Simulation summary

* protonic defect (H⁺ bound to N) at the 180° domain wall parallel to (10-10) in wurtzite AlN, zigzag inversion domain boundary (IDB*), charge state q = +1, one defect per 93 Å² of wall: r²SCAN+rVV10 shortest bond distance around H at the energetically preferred domain-wall site 1.02 Å, net Bader charge of H at its preferred position at the wall 0.28 e, distance from H to its nearest bonded neighbour in the preferred domain 1.01 Å, Bader charge on H in the energetically favoured domain 0.23 e
* substitutional H on the O site at the 180° domain wall lying in the (21-30) plane of wurtzite ZnO, IDB* with kinks 2.5 u.c. apart, migration step = shift of the existing kinks, q = +1, A_wall = 89 Å² per defect: r²SCAN+rVV10 shortest bond distance around H at the energetically preferred domain-wall site 1.84 Å, net Bader charge of H at its preferred position at the wall -0.48 e, distance from H to its nearest bonded neighbour in the preferred domain 1.94 Å, Bader charge on H in the energetically favoured domain -0.50 e
* proton bound to O at the 180° domain wall on (11-20) in R3c LiNbO3, Y-type domain wall, defect charge +1, position (0.25, 0.625, 0.875) referred to the paraelectric parent's rhombohedral cell, one defect per 82 Å² in the wall plane: r²SCAN+rVV10 (remark: the defect changes its form as the wall passes) shortest bond distance around H at the energetically preferred domain-wall site 0.99 Å, net Bader charge of H at its preferred position at the wall 0.62 e, distance from H to its nearest bonded neighbour in the preferred domain 0.98 Å, Bader charge on H in the energetically favoured domain 0.59 e
* proton bonded to O at the 180° domain wall on (010) in polar orthorhombic (Pca2₁) HfO2, Pbca-like wall, tetragonal distortion reversed, polar layers in registry, charge state +1, defect at (0.25, 0.75, 0.25) in the nonpolar parent cell, 3-fold coordinated O site, one defect per 53 Å² of wall area: r²SCAN+rVV10 shortest bond distance around H at the energetically preferred domain-wall site 0.97 Å, net Bader charge of H at its preferred position at the wall 0.57 e, distance from H to its nearest bonded neighbour in the preferred domain 0.97 Å, Bader charge on H in the energetically favoured domain 0.57 e
* protonic defect (H⁺ bound to N) at the 180° domain wall parallel to (21-30) in wurtzite GaN, IDB* with kinks 2.5 u.c. apart, migration step = shift of the existing kinks, q = +1, A_wall = 87 Å² per defect: r²SCAN+rVV10 shortest bond distance around H at the energetically preferred domain-wall site 1.02 Å, net Bader charge of H at its preferred position at the wall 0.30 e, distance from H to its nearest bonded neighbour in the preferred domain 1.01 Å, Bader charge on H in the energetically favoured domain 0.25 e
* proton bound to O at the head-to-tail 90° domain wall on (101) in tetragonal PbTiO3, defect of charge +1 located at (0.5, 0, 0.5) in the paraelectric parent cell, one per 89 Å² of wall area: r²SCAN+rVV10 shortest bond distance around H at the energetically preferred domain-wall site 0.97 Å, net Bader charge of H at its preferred position at the wall 0.56 e, distance from H to its nearest bonded neighbour in the preferred domain 0.97 Å, Bader charge on H in the energetically favoured domain 0.54 e